Computed values

At the r²SCAN level, SnSi₁₁ (space group C222, orthorhombic) ((001) plane strained biaxially by +0.75%) shows a unit cell dimension a of 2.737 angstrom, a b-axis length of 6.909 angstrom, a c-axis lattice parameter of 20.90 angstrom, a calculated density of 3.594 g cm⁻³, a mean nearest-neighbour (NN) spacing of 2.501 angstrom and a min. Sn–1NN distance of 2.737 angstrom.
According to GGA-PBEsol, ReMoS₂Se₂ (space group P3m1, trigonal) has a density of electronic states g(E) within roughly 0.2 eV on either side of the Fermi level of 0.486 states/eV per atom.